DFT results

crystal, symmetry, system, theory, "static permittivity, as AMSET was given it", polar phonon's effective energy [meV]
half-Heusler BiNiSc, -, "temperature: 300, bands: hse06, carriers: holes, doping: 19", phonons at Γ and the response to a field (r2SCAN), 23.7, 29
Sb2SiZn, "I-42d, No. 122", "temperature: 600, bands: hse06, carriers: holes, doping: 19", phonons at Γ and the response to a field (r2SCAN), 15.2, 26
Cd2P3SbSn2, "C2, No. 5", -, phonons at Γ and the response to a field (r2SCAN+rVV10), 15.1, 33
La2RaTe5Zn, "I4/mcm, No. 140", "temperature: 900, bands: hse06, carriers: electrons, doping: 19", phonons at Γ and the response to a field (r2SCAN), 22.3, 16
BaBi4Cu3LaTh, "Cc, No. 9", "temperature: 300, bands: hse06, carriers: holes, doping: 19", phonons at Γ and the response to a field (r2SCAN+rVV10), 32.2, 13
Cl6CuRb2Sc, "Fm-3m, No. 225", "temperature: 300, bands: hse06, carriers: electrons, doping: 19", phonons at Γ and the response to a field (r2SCAN+U+rVV10), 11.3, 23
SeSn3Te2, "Pnma, No. 62", "temperature: 900, bands: hse06, carriers: electrons, doping: 19", phonons at Γ and the response to a field (r2SCAN), 28.0, 16
LiRb2Sb, "P63/mmc, No. 194", "temperature: 600, bands: hse06, carriers: holes, doping: 19", phonons at Γ and the response to a field (r2SCAN+rVV10), 9.6, 17
I2SnSr3, "Fddd, No. 70", -, phonons at Γ and the response to a field (r2SCAN+rVV10), 14.0, 15
Ag2HgSiTe4, "I-4, No. 82", "temperature: 600, bands: hse06, carriers: holes, doping: 19", phonons at Γ and the response to a field (r2SCAN), 15.5, 10
MoSe6Te2W3, "R3m, No. 160", "temperature: 600, bands: hse06, carriers: electrons, doping: 19", phonons at Γ and the response to a field (r2SCAN+rVV10), 13.1, 27
BaO9Pb2Rb2U, "P-3c1, No. 165", "temperature: 900, bands: hse06, carriers: electrons, doping: 19", phonons at Γ and the response to a field (r2SCAN), 19.4, 52